Simulation summary

[MACE-MPA-0 (machine-learned potential)] tetragonal TiWCo3Al3 (P-4m2, #115), chromium at the tungsten position, substitution level 1/4: substitution energy = 0.1 eV
[revTPSS] rhombohedral Nb2V3Fe (R-3m, #166), molybdenum at the iron position, substitution level 1/4 (remark: doubtful: it includes the strain energy of another functional's geometry): substitution energy = 0.2 eV
[optPBE-vdW] L12 TiRh3, rhenium at the titanium position, substitution level 1/8 (remark: doubtful: it includes the strain energy of another functional's geometry): substitution energy = 1.7 eV
[r2SCAN] orthorhombic SrGa2Al (Pnma, #62), silicon at the aluminum position, substitution level 1/8: substitution energy = 0.4 eV
[BEEF-vdW] tetragonal Zr3Te2 (I4/mmm, #139), selenium at the tellurium position, substitution level 1/10: substitution energy = -0.8 eV
[PET-OMat-S+D3(BJ) (machine-learned potential)] Mg2SiO4 (Fd-3m), Ir substituting for Mg, 1 in 8: substitution energy = 7.1 eV
[SevenNet-l3i5 (machine-learned potential)] hexagonal AuIn (P63/mmc, #194), mercury at the indium position, substitution level 1/16: substitution energy = 0.5 eV
[r²SCAN+SOC] Hf6Zr2N (Fm-3m), Mo substituting for Hf, 1 in 24 (remark: doubtful: it includes the strain energy of another functional's geometry): substitution energy = 1.1 eV
[r²SCAN+rVV10] 2H-barium nickelate, rhenium at the nickel position, substitution level 1/6: substitution energy = -2.4 eV
[SevenNet-l3i5 (machine-learned potential)] NaCl-type strontium oxide, bismuth at the strontium position, substitution level 1/16: substitution energy = 4.2 eV
[HSE06] NiAs-type ScTe (P63/mmc), Ag substituting for Sc, 1 in 18 (remark: doubtful): substitution energy = 1.4 eV
[PBEsol] orthorhombic SrLaTi2O6 (Pmn21, #31), nitrogen at the oxygen position (site 3 of 4), substitution level 1/24: substitution energy = 2.9 eV
[HSE06] tetragonal CdZn3O4 (I-42m, #121), gallium at the cadmium position, substitution level 1/4 (remark: doubtful: it includes the strain energy of another functional's geometry): substitution energy = -1.3 eV
[r²SCAN+rVV10] hexagonal YGaO3 (P63cm, #185), copper at the gallium position, substitution level 1/6: substitution energy = 4.1 eV
[r2SCAN] tetragonal Mg8LaZn4 (I4/mmm, #139), aluminum at the zinc position (site 1 of 2), substitution level 1/16: substitution energy = 0.0 eV
[SevenNet-l3i5 (machine-learned potential)] triclinic InGa3PAs3 (P1, #1), silicon at the arsenic position (next to 2 Ga and 2 In), substitution level 1/12: substitution energy = 1.2 eV
[r2SCAN] cubic Ti3Pt (Pm-3n, #223), germanium at the titanium position, substitution level 1/24: substitution energy = -0.1 eV
[PET-OMat-S (machine-learned potential)] Mg3HgZn4Te8 (P3m1), Cu substituting for Zn (site 1 of 4), 1 in 12: substitution energy = 1.0 eV
[HSE06] MgGeAs2 (I-42d), Ni substituting for Ge, 1 in 8 (remark: doubtful: it includes the strain energy of another functional's geometry): substitution energy = 2.1 eV
[r²SCAN+SOC] monoclinic Au2Zn2Al (P2/c, #13), germanium at the aluminum position, substitution level 1/6 (remark: doubtful: it includes the strain energy of another functional's geometry): substitution energy = 1.1 eV
[PET-OMAD-S (machine-learned potential)] tetragonal HfRuPdGa (I-4m2, #119), titanium at the hafnium position, substitution level 1/8: substitution energy = 0.1 eV
[LDA] Pb5SnS2Te4 (Pm), Sb substituting for Pb (site 3 of 5), 1 in 10 (remark: doubtful: it includes the strain energy of another functional's geometry): substitution energy = 1.1 eV
[LDA] orthorhombic CsCuZrSe3 (Cmcm, #63), antimony at the selenium position (6-fold site), substitution level 1/18 (remark: doubtful: it includes the strain energy of another functional's geometry): substitution energy = 2.3 eV
[r2SCAN] Zr2Si (I4/mcm), Li substituting for Si, 1 in 8: substitution energy = 3.5 eV
[r2SCAN] cubic CoPt3 (Pm-3m, #221), titanium at the cobalt position, substitution level 1/8 (remark: doubtful: it includes the strain energy of another functional's geometry): substitution energy = -3.2 eV
[PET-OMat-S (machine-learned potential)] CeCoGe3 (I4mm), Zr substituting for Ce, 1 in 5: substitution energy = 1.6 eV
[rMS-RPBEl] Ag2ZnSiS4 (Pc), Cu substituting for Zn, 1 in 4 (remark: doubtful: it includes the strain energy of another functional's geometry): substitution energy = 1.6 eV
[OFR2] A15 triniobium aluminide (Pm-3n, #223), bismuth at the niobium position, substitution level 1/24 (remark: doubtful: it includes the strain energy of another functional's geometry): substitution energy = 0.6 eV
[MACE-MPA-0+D3(BJ) (machine-learned potential)] monoclinic ZrSnS2Se2 (C2/m, #12), chlorine at the selenium position (next to 1 Sn and 2 Zr), substitution level 1/8: substitution energy = -1.4 eV
[HSE06+D3(BJ)] trigonal NbWMoS6 (P3m1, #156), vanadium at the niobium position, substitution level 1/4: substitution energy = 0.0 eV
[TM] rhombohedral Ag3TeSe3Br (R3m, #160), nitrogen at the selenium position, substitution level 1/12 (remark: doubtful: it includes the strain energy of another functional's geometry): substitution energy = 2.3 eV
[r²SCAN+rVV10] In5Al3As8 (Cm), Zn substituting for Al (site 2 of 3), 1 in 6 (remark: doubtful: it includes the strain energy of another functional's geometry): substitution energy = 1.2 eV